First-principles data

Bi3O2Se3 in I4/mmm, #139 was studied in r2SCAN+rVV10, where its closest Se–Se contact distance equals 2.34 Å, its Bi–O nearest-neighbor distance equals 2.36 Å and its Bi–Se nearest-neighbor distance equals 2.64 Å.
In2CrF5 in P-1, #2 was studied in r2SCAN+U+rVV10, where its Cr–F nearest-neighbor distance equals 1.90 Å and its In–F nearest-neighbor distance equals 2.37 Å.
CeSc3(BO3)4 in R32 was studied in r2SCAN+U, where its B–O nearest-neighbor distance equals 1.37 Å, its Sc–O nearest-neighbor distance equals 2.06 Å and its Ce–O nearest-neighbor distance equals 2.46 Å.
FeB-type ZrGe was studied in DFT-r2SCAN, where its closest Ge–Ge contact distance equals 2.65 Å and its Zr–Ge nearest-neighbor distance equals 2.75 Å.
Within r2SCAN+rVV10, Bi4Te5Se in C2/m is found to have a Bi–Te nearest-neighbor distance of 2.87 Å and a Bi–Se nearest-neighbor distance of 3.06 Å.
Within DFT-r2SCAN, Hf3ZrO8 in P1 is found to have a Hf–O nearest-neighbor distance of 2.03 Å and a Zr–O nearest-neighbor distance of 2.04 Å.
Within DFT-r2SCAN, Cs3Mo2O6F3 in P6_3/mmc, #194 is found to have a Mo–O nearest-neighbor distance of 1.74 Å, a Mo–F nearest-neighbor distance of 2.19 Å and a Cs–O nearest-neighbor distance of 3.15 Å.
MnTa2F12 in P-1, #2 was studied in r2SCAN+U+rVV10, where its Ta–F nearest-neighbor distance equals 1.85 Å and its Mn–F nearest-neighbor distance equals 2.10 Å.
Ho3GaO6 in Cmc2_1, #36 was studied in DFT-r2SCAN, where its Ga–O nearest-neighbor distance equals 1.83 Å and its Ho–O nearest-neighbor distance equals 2.18 Å.
Within r2SCAN+rVV10, CrAsSe4 in C2/m is found to have a Cr–Se nearest-neighbor distance of 2.50 Å and an As–Se nearest-neighbor distance of 2.55 Å.
NaBiF6 in R-3, #148 was studied in DFT-r2SCAN, where its Bi–F nearest-neighbor distance equals 2.00 Å and its Na–F nearest-neighbor distance equals 2.28 Å.
Y2CoIr3 in R-3m, #166 was studied in DFT-r2SCAN, where its Co–Ir nearest-neighbor distance equals 2.57 Å and its Y–Ir nearest-neighbor distance equals 2.98 Å.